Simulation summary

Task: estimate the HSE06 hybrid DFT result for GaV4Ge in P4/mmm (-1% biaxial strain in the (001) plane) (remark: without LO-TO splitting).
Answer: top optical phonon 365 cm⁻¹

Q: What does MACE-MPA-0 (machine-learned potential) give for Pd5Ru in P-62m (+3% uniaxial strain along [11-20], other dimensions held)?
A: The energy relative to the unstrained cell is 8.944 meV/atom and the uniaxial stress, positive in tension is 5.997 GPa.